formula; symmetry; case; theory; electron effective mass m* [m₀]
orthopyroxene magnesium metagermanate; -; -0.75% (001) biaxial strain; PBEsol; 0.36
monoclinic Cs₂S₃Si; No. 12; +1% [100] uniaxial strain; EV93; 1.54
rhombohedral ClHLi₂; No. 166; +3% biaxial (0001) strain at constant perpendicular cell length; PBEsol; 0.47
rhombohedral HgMg₄Te₅; No. 160; -; r²SCAN+rVV10; 0.13